Crystal, System, Method, "avg. Zn bond length, mid-domain [angstrom]", Average zinc bond length at the domain wall [angstrom], Mean zinc bond length at the transition state of the moving domain wall [angstrom]
"wurtzite ZnO, 180° domain wall, (21-30) wall plane", "IDB* with kinks 2.5 u.c. apart, migration step = shift of the existing kinks, +4% biaxial strain ⊥ c", r2SCAN+rVV10, 1.996, 1.999, 2.006